first intermediate in the aqueous cleavage of the Ti-O bond of TiF3-OSi(OH)3 (a cluster model of a silicate of Ti) by HF2⁻, 3 further explicit waters, etchant at 1 mol/L, a path on which the metal first binds the new group; at this point: with the bond whole and a new group other than water on the metal by ωB97M-V/SMD//B3LYP-D4 -> Ti-O Wiberg bond order (bond to the leaving group) 1, intrinsic atomic orbital charge on the central Ti 1.61 e, intrinsic atomic orbital charge on the leaving O -0.85 e
the first transition state in the aqueous cleavage of the Ti-O bond of Ti(OSiH3)2(OH)-OSiH3 (a cluster model of a silicate of Ti) by HF with H3O⁺, 3 further explicit waters, etchant at 1 mol/L, its parts already together, a path on which the metal first binds the new group; at this point: Ti-F forms and H transfer by ωB97M-V/SMD//B3LYP-D4 -> Ti-O Wiberg bond order (bond to the leaving group) 0.96, intrinsic atomic orbital charge on the central Ti 1.48 e, intrinsic atomic orbital charge on the leaving O -0.85 e, Ti-F Wiberg bond order (forming bond) 0.12